{"formula": "amorphous HfO2 surface with an OH density of 6.7 nm⁻²", "case": "reaction O-H* + HfCp(NMe2)3 → O-Hf(C5H5)(NMe2)2* + HNMe2 (HfCp(NMe2)3 = (cyclopentadienyl)tris(dimethylamido)hafnium) at a full inhibitor layer of 1,2,4-triazole (bound by triazole + OH* → C2H2N3* + H2O; 4.2 per nm²), less one molecule per cell,, 1.19 nm² cell", "xc": "rev-vdW-DF2//r²SCAN+rVV10", "remark": "not checked against measurements; a surface atom is drawn up, over an unknown barrier; one patch of a glass that a learned potential made", "reaction energy (from the separated reactants to the adsorbed products) [eV]": -0.96, "reaction energy (from the separated reactants to the separated products) [eV]": -0.59}
{"formula": "TiN (100), bare", "case": "reaction RuCpEt(CO)2 → Ru(C5H5)Et(CO)* + CO* (RuCpEt(CO)2 = dicarbonyl(cyclopentadienyl)(ethyl)ruthenium) at a full inhibitor layer of acetylacetone (enol) (bound by Hacac → C5H7O2* + ½ H2; 3.4 per nm²), less one molecule per cell,, 1.78 nm² cell, gas at 10 Pa", "xc": "transition-state theory on optB88-vdW//r²SCAN+rVV10", "remark": "not checked against measurements; an unconfirmed saddle; its electronic state is in doubt; with estimated vibrations", "log10 of the rate constant of the reaction from the adsorbed state in s⁻¹ (250 °C)": -6.4}
{"formula": "methylated amorphous SiO2 (a model of SiOCH), with 2.8 Si-CH3 and 1.4 OH per nm²", "case": "H2 adsorbed on a full inhibitor layer of butanoic acid (bound by nPrCOOH + OH* → C4H7O2* + H2O; 0.7 per nm²), 1.45 nm² cell", "xc": "optB88-vdW//r²SCAN+rVV10", "remark": "r2SCAN+rVV10 missed its lab check on layers' densities and losses; one patch of a glass that a learned potential made; the slab may have a lower form", "molecular adsorption energy (negative if bound) [eV]": -0.16}
{"formula": "bare W(110)", "case": "reaction [C8H17S]* + Mo(CO)6 → [C8H17S]Mo(CO)5* + CO at a full inhibitor layer of 1-octanethiol (bound by OctSH → C8H17S* + ½ H2; 6.1 per nm²), 1.48 nm² cell, gas at 10 Pa", "xc": "transition-state theory on r²SCAN+rVV10", "remark": "not checked against measurements; from a constrained structure, not a true saddle; the final products' energy is unknown; with estimated vibrations", "log10 of the net rate per site in s⁻¹, ignoring competing reactions (150 °C)": -47.9, "log10 of the net rate per site in s⁻¹, ignoring competing reactions (250 °C)": -39.3, "log10 of the net rate per site in s⁻¹, ignoring competing reactions (350 °C)": -33.3}